Simulation summary

Within DFT-HSE06, Co_Hg in wurtz-stannite Cu2HgSiS4 (site fraction 1/4) is found to have a calculated widest gap near the Fermi level of 1.898 eV, a calculated gap between filled and empty levels of 1.898 eV, a net spin moment of the cell of 3 μB and a largest spin moment on one atom of 2.593 μB.
Within PET-OMat-S+D3(BJ) (machine-learned potential), S_Sn^0 in TiSnS2Se2 (P-3m1) (relative to the pure elements, supercell of 54 atoms) is found to have a defect formation energy of 1.57 eV.
tetragonal perovskite KNbO3 was studied in WC, where its calculated band gap equals 1.57 eV.
Within DFT-r2SCAN, V_Pt^0 (next to 12 Pt) in IrPt7 (Fm-3m) (32-atom simulation cell) is found to have a density of states within about 0.4 eV of the Fermi level of 1.409 states/eV per atom.